DFT results

| crystal | theory | remark | bond dissociation enthalpy, ΔH_298 [kJ/mol] | entropy change of the reaction at 298 K and 1 bar [J/(mol K)] |
|---|---|---|---|---|
| gas-phase reaction Ga(allyl)Cl2 → GaCl2 + allyl | PBE0-D3(BJ) | not checked against measurements | 231.3 | 158 |